Calculations on orthorhombic Ti2Pb (#63) with LAK yield an electronic DOS in a window of about ±0.2 eV centered on the Fermi energy of 1.138 states/eV per atom.
With DFT-HSE06, we obtain for cubic perovskite strontium ferrate(IV) (-1.5% biaxial strain parallel to (110)) a lowest zone-centre optic mode frequency (negative when imaginary) of 158.5 1/cm.
Calculations on MgZn5SSe5 (Pm) with DFT-r2SCAN yield an E_form of -0.97 eV per atom.
Calculations on Sr2CaFe3Si6 (C2/m) with PBEsol+DMFT yield a calculated bandgap of 0.00 eV.